Relaxed structures from a DFT study of a free-standing (111) film of 6 cation layers cut from monoclinic (P21/c) HfO2; bare, doped with 1 Si for Hf per 49 Å² cell

They can include metastable forms, forms that only their symmetry keeps from distorting, and reference structures, such as a clean host or a free molecule. Many lattices were held, and may come from another functional. Learned potentials proposed many of the starting structures, and made any amorphous part.

A film (23 Hf, 48 O and 1 Si atoms), relaxed in r2SCAN+rVV10:
72
Lattice="7.2621 0 0 -3.1046 6.6914 0 0 0 30.3" pbc="T T F"
O -1.104 6.069 6.991
O -0.293 1.214 7.328
O 1.786 5.379 7.259
O 3.495 2.06 7.517
Hf 1.655 1.071 7.94
Hf 5.213 0.656 8.008
Hf -0.089 4.848 8.184
Hf 3.206 4.087 8.268
O 1.299 3.208 8.596
O 5.255 4.109 8.647
O 0.194 6.628 9.113
O 3.108 5.927 9.265
O 5.508 1.633 9.768
O 1.131 0.961 9.97
O 3.287 3.377 10.194
O -0.106 4.395 10.379
Hf 5.295 3.413 10.702
Hf 1.383 2.928 10.819
Hf 6.534 0.242 10.991
Hf -0.438 6.465 11.102
O -2.328 5.483 11.427
O 1.538 6.539 11.627
O -0.425 2.219 11.828
O 2.379 1.516 12.087
O 1.865 3.963 12.522
O 4.689 3.24 12.764
O -0.373 5.586 13.035
O 3.503 6.662 13.204
Hf -2.276 5.192 13.635
Hf 1.603 5.692 13.566
Hf 2.842 2.545 13.79
Hf 6.232 2.049 13.881
O 4.334 1.085 14.242
O 0.94 2.163 14.427
O 3.132 4.498 14.641
O -1.328 3.776 14.911
O -1.8 6.265 15.327
O 0.988 5.531 15.604
O 6.302 1.15 15.832
O 2.894 2.26 16.009
Hf 1.01 1.286 16.375
Hf 4.384 0.793 16.459
Hf -0.873 4.863 16.608
Hf 2.517 4.337 16.682
O 0.598 3.36 17.027
O 4.482 4.449 17.182
O 2.536 0.121 17.496
O 2.222 6.05 17.746
O 4.879 1.82 18.13
O 0.452 1.137 18.485
O 2.571 3.478 18.636
O -0.822 4.599 18.793
Hf 4.58 3.55 19.12
Hf 0.628 3.116 19.185
Hf 5.839 0.384 19.453
Hf 1.916 0.013 19.635
O 4.251 5.628 19.819
O 3.902 0.09 20.126
O 6.133 2.294 20.232
O 1.703 1.942 20.714
O 0.654 4.171 20.915
O 4.116 3.353 21.093
O -1.199 6.015 21.618
O 2.842 6.688 21.622
Si 1.325 3.043 21.946
Hf 4.198 5.099 22.023
Hf 0.87 6.031 22.046
Hf 5.475 2.278 22.348
O 2.174 4.282 22.716
O 0.204 2.331 22.844
O 4.085 1.024 23.047
O 5.157 3.978 23.309

A film (23 Hf, 48 O and 1 Si atoms), relaxed in r2SCAN+rVV10:
72
Lattice="7.2621 0 0 -3.1046 6.6914 0 0 0 30" pbc="T T F"
O -1.151 6.065 6.978
O 1.741 5.375 7.243
O -0.338 1.212 7.315
O 3.449 2.056 7.502
Hf 1.609 1.067 7.926
Hf 5.167 0.652 7.993
Hf -0.134 4.844 8.17
Hf 3.16 4.083 8.253
O 1.254 3.204 8.582
O 5.21 4.103 8.632
O 0.15 6.623 9.099
O 3.065 5.923 9.249
O 5.46 1.627 9.754
O 1.087 0.957 9.956
O 3.242 3.377 10.179
O -0.152 4.39 10.366
Hf 5.249 3.408 10.687
Hf 1.339 2.924 10.805
Hf 6.489 0.236 10.975
Hf -0.482 6.461 11.088
O -2.372 5.48 11.414
O 1.494 6.53 11.614
O -0.469 2.212 11.81
O 2.342 1.514 12.068
O 1.813 3.956 12.513
O 4.647 3.237 12.75
O -0.42 5.593 13.028
O 3.458 6.656 13.193
Hf -2.318 5.189 13.628
Hf 1.557 5.689 13.556
Hf 2.798 2.533 13.776
Hf 6.186 2.044 13.86
O 4.294 1.082 14.227
O 0.898 2.143 14.408
O 3.088 4.485 14.622
O -1.364 3.769 14.894
O -1.871 6.239 15.339
O 0.947 5.544 15.599
O 6.249 1.17 15.817
O 2.857 2.24 16.001
Hf 0.958 1.283 16.362
Hf 4.357 0.794 16.464
Hf -0.924 4.818 16.611
Hf 2.476 4.335 16.651
O 0.576 3.359 16.999
O 4.445 4.396 17.2
O 2.488 0.091 17.487
O 2.23 6.05 17.718
O 4.849 1.817 18.18
O 0.333 1.158 18.427
O 2.506 3.486 18.58
O -0.844 4.492 18.804
Hf 0.642 3.105 19.21
Hf 4.473 3.538 19.172
Hf 5.845 0.387 19.42
Hf -1.153 6.647 19.561
O 4.352 5.597 19.789
O 0.822 6.663 20.027
O 1.659 1.744 20.453
O 5.905 2.352 20.501
O 3.562 3.518 21.019
O 0.844 4.143 20.988
O 2.906 6.588 21.418
O -1.104 6.087 21.687
Hf 4.261 5.136 21.962
Hf 1.006 6.071 21.987
Hf 1.822 2.875 22.132
Si 5.749 2.291 22.258
O 4.41 1.337 22.65
O 0.052 2.043 22.75
O 5.374 3.747 22.88
O 2.3 4.693 23.022

A film (23 Hf, 48 O and 1 Si atoms), relaxed in r2SCAN+rVV10:
72
Lattice="7.2621 0 0 -3.1046 6.6914 0 0 0 30.4" pbc="T T F"
O -1.109 6.061 7.004
O -0.301 1.202 7.343
O 1.778 5.369 7.274
O 3.487 2.052 7.532
Hf 5.203 0.647 8.023
Hf 1.647 1.062 7.954
Hf -0.098 4.839 8.2
Hf 3.196 4.078 8.282
O 1.29 3.199 8.611
O 5.246 4.103 8.663
O 0.185 6.62 9.128
O 3.097 5.917 9.281
O 5.498 1.625 9.782
O 1.122 0.953 9.984
O 3.277 3.37 10.209
O -0.116 4.387 10.396
Hf 5.284 3.405 10.718
Hf 1.374 2.921 10.834
Hf 6.523 0.231 11.005
Hf -0.448 6.459 11.116
O -2.338 5.477 11.444
O 1.529 6.529 11.642
O -0.435 2.209 11.839
O 2.374 1.513 12.097
O 1.848 3.954 12.542
O 4.68 3.237 12.781
O -0.387 5.596 13.056
O 3.49 6.652 13.225
Hf 1.59 5.685 13.584
Hf -2.283 5.188 13.66
Hf 2.826 2.53 13.805
Hf 6.219 2.043 13.887
O 4.324 1.082 14.253
O 0.929 2.139 14.437
O 3.122 4.48 14.66
O -1.31 3.774 14.913
O -1.839 6.236 15.375
O 0.979 5.537 15.62
O 6.275 1.183 15.852
O 2.879 2.235 16.034
Hf 0.982 1.282 16.398
Hf 4.379 0.795 16.481
Hf -0.87 4.813 16.633
Hf 2.517 4.322 16.692
O 0.634 3.369 17.047
O 4.501 4.346 17.198
O 2.518 0.074 17.521
O 2.243 6.055 17.727
O 4.826 1.786 18.211
O 0.385 1.193 18.45
O 2.569 3.498 18.669
O -0.794 4.488 18.856
Hf 4.56 3.571 19.176
Hf 0.704 3.077 19.284
Hf 5.827 0.338 19.444
O 4.28 5.682 19.603
Hf -1.167 6.64 19.573
O 0.87 6.587 20.18
O 5.963 2.266 20.418
O 1.7 1.697 20.579
O 0.928 4.069 21.055
O 3.954 3.715 21.185
O -1.344 5.803 21.591
O 3.078 6.185 21.826
Si 4.404 5.166 21.977
Hf 0.962 5.856 22.151
Hf 5.364 2.503 22.417
Hf 1.704 2.754 22.394
O 3.856 1.228 22.76
O -0.026 2.131 23
O 4.853 4.263 23.295
O 1.612 4.477 23.396

A film (23 Hf, 48 O and 1 Si atoms), relaxed in r2SCAN+rVV10:
72
Lattice="7.2621 0 0 -3.1046 6.6914 0 0 0 30" pbc="T T F"
O -1.208 6.057 6.996
O -0.394 1.209 7.332
O 1.685 5.368 7.26
O 3.393 2.049 7.519
Hf 1.553 1.06 7.943
Hf 5.112 0.645 8.009
Hf -0.19 4.836 8.188
Hf 3.106 4.077 8.27
O 1.2 3.198 8.601
O 5.157 4.092 8.649
O 0.095 6.615 9.115
O 3.016 5.919 9.26
O 5.4 1.617 9.773
O 1.033 0.95 9.973
O 3.186 3.378 10.199
O -0.208 4.381 10.385
Hf 5.195 3.398 10.704
Hf 1.285 2.916 10.824
Hf 6.435 0.226 10.991
Hf -0.537 6.454 11.104
O -2.426 5.472 11.43
O 1.443 6.509 11.626
O -0.522 2.199 11.827
O 2.3 1.511 12.079
O 1.747 3.939 12.539
O 4.593 3.225 12.767
O -0.477 5.604 13.049
O 3.401 6.642 13.214
Hf -2.372 5.175 13.64
Hf 1.503 5.676 13.569
Hf 2.745 2.515 13.8
Hf 6.133 2.03 13.879
O 4.244 1.07 14.249
O 0.852 2.104 14.424
O 3.036 4.466 14.64
O -1.381 3.769 14.886
O -1.95 6.21 15.366
O 0.9 5.532 15.617
O 6.187 1.205 15.857
O 2.804 2.218 16.037
Hf 0.909 1.255 16.385
Hf 4.31 0.769 16.498
Hf -0.959 4.795 16.615
Hf 2.424 4.331 16.674
O 0.547 3.34 17.025
O 4.413 4.327 17.182
O 2.439 0.043 17.494
O 2.226 6.058 17.717
O 4.714 1.739 18.285
O 0.285 1.139 18.445
O 2.46 3.561 18.632
O -0.897 4.44 18.814
Hf 4.452 3.523 19.138
Hf 0.631 3.038 19.231
Hf 5.759 0.337 19.517
Hf -1.223 6.568 19.583
O 4.197 5.589 19.791
O 0.779 6.422 20.065
O 1.745 1.703 20.422
O 6.086 2.297 20.456
O 3.644 3.396 20.994
O 0.527 3.899 21.234
O -1.251 5.911 21.549
O 2.753 6.564 21.57
Si -0.64 2.884 21.969
Hf 4.158 5.06 21.967
Hf 0.887 5.915 22.064
Hf 2.267 2.442 22.281
O 0.363 1.946 22.813
O 5.515 3.677 22.794
O 3.42 0.952 22.873
O 2.401 4.447 23.004

A film (23 Hf, 48 O and 1 Si atoms), relaxed in r2SCAN+rVV10:
72
Lattice="7.2621 0 0 -3.1046 6.6914 0 0 0 30" pbc="T T F"
O -1.208 6.121 6.978
O 1.688 5.436 7.243
O -0.391 1.284 7.314
O 3.396 2.114 7.504
Hf 1.556 1.126 7.923
Hf 5.117 0.714 7.994
Hf -0.186 4.901 8.168
Hf 3.112 4.146 8.252
O 1.207 3.265 8.583
O 5.164 4.152 8.631
O 0.097 6.677 9.097
O 3.032 5.992 9.234
O 5.392 1.678 9.764
O 1.035 1.015 9.953
O 3.189 3.463 10.184
O -0.204 4.442 10.371
Hf 5.199 3.465 10.689
Hf 1.292 2.977 10.8
Hf 6.44 0.285 10.977
Hf -0.536 6.513 11.084
O -2.415 5.538 11.415
O 1.45 6.544 11.601
O -0.515 2.256 11.806
O 2.343 1.585 12.03
O 1.736 3.991 12.532
O 4.61 3.303 12.758
O -0.484 5.702 13.061
O 6.51 0.001 13.201
Hf 1.51 5.735 13.547
Hf -2.36 5.235 13.656
Hf 2.762 2.571 13.766
Hf 6.152 2.096 13.867
O 4.266 1.126 14.216
O 0.882 2.097 14.361
O 3.038 4.517 14.629
O -1.393 3.817 14.905
O -2.054 6.182 15.458
O 0.896 5.605 15.589
O 6.199 1.313 15.838
O 2.841 2.282 15.984
Hf 4.333 0.837 16.445
Hf 0.941 1.316 16.359
Hf 2.418 4.393 16.625
Hf -0.935 4.819 16.672
O 0.602 3.407 16.915
O 2.508 0.108 17.434
O 4.443 4.237 17.436
O 2.308 6.144 17.622
O 0.335 1.188 18.323
O 4.648 1.856 18.318
O 2.469 3.494 18.536
Si 4.072 3.312 18.827
O -0.688 4.562 18.77
Hf 0.58 3.059 19.281
Hf 5.91 0.362 19.431
Hf -1.073 6.55 19.505
O 4.332 5.778 19.774
O 0.964 6.411 20.025
O 1.933 1.675 20.334
O -0.897 2.102 20.399
O 4.139 3.4 20.465
O 0.95 3.895 21.074
O -1.034 5.906 21.572
O 2.921 6.576 21.673
Hf 4.374 4.968 21.755
Hf 1.022 5.737 21.918
Hf 2.217 2.424 22.17
Hf 5.943 1.956 22.341
O 3.92 1.185 22.605
O 2.622 4.344 22.801
O 5.4 3.72 22.92
O 0.561 1.807 23.022

A film (23 Hf, 48 O and 1 Si atoms), relaxed in r2SCAN+rVV10:
72
Lattice="7.2621 0 0 -3.1046 6.6914 0 0 0 30" pbc="T T F"
O -1.168 6.117 6.985
O 1.726 5.428 7.247
O -0.353 1.272 7.32
O 3.433 2.108 7.508
Hf 1.592 1.12 7.932
Hf 5.152 0.705 7.997
Hf -0.148 4.896 8.176
Hf 3.147 4.137 8.256
O 1.242 3.258 8.59
O 5.199 4.149 8.636
O 0.138 6.673 9.104
O 3.06 5.98 9.245
O 5.436 1.673 9.763
O 1.075 1.009 9.961
O 3.227 3.446 10.187
O -0.167 4.44 10.376
Hf 5.237 3.457 10.689
Hf 1.329 2.975 10.812
Hf 6.473 0.28 10.981
Hf -0.494 6.513 11.094
O -2.384 5.531 11.42
O 1.485 6.564 11.619
O -0.478 2.251 11.809
O 2.358 1.577 12.054
O 1.784 3.997 12.535
O 4.64 3.286 12.754
O -0.443 5.684 13.051
O 6.545 0.001 13.213
Hf -2.33 5.226 13.634
Hf 1.542 5.729 13.574
Hf 2.789 2.57 13.784
Hf 6.179 2.085 13.858
O 4.294 1.132 14.245
O 0.901 2.138 14.388
O 3.09 4.503 14.642
O -1.328 3.822 14.872
O -1.959 6.208 15.407
O 0.939 5.586 15.592
O 6.236 1.328 15.846
O 2.831 2.253 16.02
Hf 0.965 1.277 16.349
Hf 4.365 0.865 16.488
Hf -0.908 4.782 16.63
Hf 2.475 4.383 16.671
O 0.647 3.428 17.066
O 4.455 4.298 17.252
O -0.537 6.686 17.477
O 2.333 6.171 17.605
O 0.421 1.102 18.331
O 4.742 1.952 18.305
O 2.662 3.596 18.635
O -1.062 4.268 18.833
Si 4.4 3.555 18.877
Hf 0.689 3.025 19.245
Hf 5.854 0.363 19.411
Hf -1.167 6.523 19.498
O 4.227 5.624 19.709
O 0.881 6.341 19.938
O 1.926 1.651 20.322
O -0.785 2.04 20.341
O 4.295 3.318 20.605
O 0.921 3.902 21.033
O -1.113 5.903 21.533
O 2.828 6.596 21.604
Hf 4.299 4.964 21.801
Hf 0.961 5.75 21.88
Hf 5.77 2.061 22.212
Hf 2.091 2.431 22.174
O 3.822 1.188 22.565
O 2.52 4.362 22.801
O 0.399 1.846 22.942
O 5.33 3.781 23.015

A film (23 Hf, 48 O and 1 Si atoms), relaxed in r2SCAN+rVV10:
72
Lattice="7.2621 0 0 -3.1046 6.6914 0 0 0 30.3" pbc="T T F"
O -1.168 6.209 7.001
O 1.708 5.511 7.29
O -0.357 1.353 7.36
O 3.408 2.189 7.55
Hf 5.152 0.786 8.037
Hf 1.596 1.193 7.966
Hf -0.179 4.985 8.211
Hf 3.133 4.226 8.288
O 1.204 3.339 8.609
O 5.174 4.22 8.627
O 3.217 0.055 9.156
O 3.089 6.076 9.252
O 5.418 1.737 9.81
O 1.117 1.107 10.03
O 3.178 3.564 10.235
O -0.208 4.527 10.418
Hf 5.21 3.519 10.729
Hf 1.249 3.055 10.766
Hf 6.449 0.306 11.037
Hf -0.516 6.651 11.185
O -2.38 5.616 11.428
O 1.46 6.588 11.637
O -0.419 2.197 11.847
O 2.439 1.823 12.225
O 1.486 4.025 12.58
O 4.805 3.329 12.712
O -0.515 5.864 13.101
O 3.4 6.597 13.282
Si 2.189 2.847 13.533
Hf -2.332 5.163 13.667
Hf 1.453 5.843 13.654
Hf 6.12 2.066 13.92
O 4.349 1.093 14.335
O 1.021 2.122 14.411
O 2.97 4.035 14.477
O -1.199 3.839 14.839
O -2.035 6.124 15.465
O 1.032 5.479 15.635
O 6.292 1.343 15.896
O 2.853 2.121 16.343
Hf 1.024 1.207 16.449
Hf 4.41 0.761 16.513
Hf 2.536 4.18 16.715
Hf -0.873 4.733 16.673
O 0.632 3.314 17.1
O 4.53 4.183 17.206
O -0.554 6.6 17.531
O 2.399 6.007 17.679
O 4.801 1.669 18.298
O 0.441 1.038 18.477
O 2.576 3.54 18.728
O -0.82 4.405 18.891
Hf 4.573 3.442 19.212
Hf 0.72 2.999 19.333
Hf 5.875 0.271 19.465
Hf -1.125 6.497 19.609
O 4.285 5.53 19.917
O 0.892 6.43 20.089
O 6.136 2.227 20.341
O 1.82 1.608 20.507
O 0.985 3.938 21.104
O 3.968 3.286 21.197
O -1.093 5.833 21.665
O 2.859 6.675 21.706
Hf 0.966 5.8 22.044
Hf 4.268 5.056 22.126
Hf 2.065 2.538 22.305
Hf 5.641 2.125 22.366
O 3.793 1.148 22.782
O 0.32 1.934 22.985
O 2.393 4.507 23.051
O 5.31 3.833 23.299

A film (23 Hf, 48 O and 1 Si atoms), relaxed in r2SCAN+rVV10:
72
Lattice="7.2621 0 0 -3.1046 6.6914 0 0 0 30.1" pbc="T T F"
O -1.266 6.197 7.002
O 1.654 5.51 7.228
O -0.441 1.406 7.313
O 3.351 2.179 7.515
Hf 1.495 1.211 7.934
Hf 5.075 0.787 7.984
Hf 3.083 4.221 8.234
Hf -0.221 4.966 8.162
O 1.192 3.355 8.608
O 5.145 4.17 8.592
O 3.205 0.029 9.1
O 3.054 6.079 9.184
O 5.305 1.685 9.798
O 1.018 1.102 9.939
O 3.164 3.639 10.195
O -0.251 4.492 10.377
Hf 5.183 3.488 10.645
Hf 1.29 3.101 10.842
Hf 6.411 0.277 10.976
Hf -0.55 6.609 11.071
O -2.386 5.638 11.436
O 1.425 6.521 11.644
O -0.458 2.199 11.781
O 2.411 1.735 11.926
O 4.655 3.284 12.642
O 1.688 4.198 12.684
O -0.37 5.807 13.026
O 3.169 6.472 13.223
Si 1.358 5.821 13.31
Hf -2.349 5.2 13.581
Hf 2.794 2.584 13.742
Hf 6.175 2.025 13.793
O 4.267 1.084 14.07
O 0.926 1.942 14.242
O -1.158 3.808 14.689
O 3.436 4.263 14.671
O 1.216 5.521 15.123
O -1.909 6.164 15.311
O 6.254 1.282 15.751
O 2.85 2.14 15.917
Hf 0.993 1.227 16.247
Hf 4.392 0.696 16.25
Hf 2.591 4.272 16.512
Hf -0.857 4.738 16.471
O 0.679 3.358 16.87
O 4.572 4.271 17.089
O -0.499 6.64 17.323
O 2.3 5.998 17.494
O 4.804 1.68 18.046
O 0.435 1.044 18.277
O 2.616 3.463 18.497
O -0.777 4.424 18.706
Hf 4.602 3.431 19.015
Hf 0.752 3.015 19.121
Hf 5.866 0.302 19.264
Hf -1.125 6.502 19.403
O 4.271 5.538 19.709
O 0.888 6.478 19.9
O 6.135 2.241 20.133
O 1.801 1.606 20.319
O 1.022 3.965 20.879
O 3.971 3.293 21
O 5.963 0.007 21.502
O -1.092 5.83 21.453
Hf 0.966 5.82 21.843
Hf 4.26 5.072 21.915
Hf 2.064 2.556 22.101
Hf 5.629 2.147 22.165
O 3.786 1.162 22.587
O 0.311 1.973 22.778
O 2.389 4.529 22.85
O 5.299 3.853 23.098

A film (23 Hf, 48 O and 1 Si atoms), relaxed in r2SCAN+rVV10:
72
Lattice="7.2621 0 0 -3.1046 6.6914 0 0 0 30.1" pbc="T T F"
O -1.216 6.134 6.995
O 1.695 5.456 7.245
O -0.385 1.322 7.316
O 3.401 2.134 7.506
Hf 1.56 1.15 7.928
Hf 5.125 0.739 7.992
Hf -0.178 4.912 8.177
Hf 3.117 4.165 8.253
O 1.225 3.289 8.594
O 5.176 4.157 8.644
O 3.214 0.003 9.091
O 3.062 6.02 9.215
O 5.388 1.69 9.772
O 1.056 1.062 9.962
O 3.194 3.5 10.198
O -0.182 4.45 10.386
Hf 5.208 3.485 10.694
Hf 1.322 2.999 10.84
Hf 6.442 0.282 10.971
Hf -0.519 6.555 11.072
O -2.393 5.563 11.377
O 1.465 6.531 11.587
O -0.514 2.256 11.812
O 2.354 1.602 12.066
O 1.81 4.002 12.618
O 4.571 3.351 12.774
O -0.474 5.697 12.996
O 3.407 6.616 13.205
Hf -2.304 5.253 13.624
Hf 1.496 5.737 13.57
Hf 6.173 2.076 13.843
Hf 2.775 2.581 13.852
O 4.311 1.14 14.132
O 0.892 2.062 14.341
O -1.319 3.813 14.813
O 2.909 4.48 15.067
O 0.7 5.686 15.441
O -1.998 6.193 15.376
O 6.226 1.245 15.776
O 2.867 2.121 15.943
Hf 4.348 0.747 16.329
Hf 0.972 1.281 16.304
Hf -0.781 4.798 16.529
Si 2.936 4.429 16.794
O 0.524 3.278 16.967
O 4.543 4.299 17.116
O 2.407 5.883 17.425
O 2.55 0.024 17.461
O 4.793 1.641 18.13
O 2.617 3.53 18.261
O 0.387 1.03 18.352
O -0.83 4.44 18.767
Hf 4.611 3.421 19.045
Hf 0.73 3.025 19.072
Hf 5.871 0.274 19.295
Hf -1.15 6.525 19.437
O 4.253 5.517 19.75
O 0.885 6.453 19.906
O 6.151 2.241 20.149
O 1.9 1.689 20.248
O 1.053 3.99 20.845
O 3.978 3.305 21.002
O 5.963 0.013 21.513
O -1.105 5.884 21.51
Hf 0.96 5.82 21.845
Hf 4.263 5.083 21.94
Hf 2.079 2.571 22.075
Hf 5.639 2.149 22.169
O 3.796 1.176 22.58
O 0.329 1.974 22.747
O 2.391 4.528 22.855
O 5.306 3.852 23.105
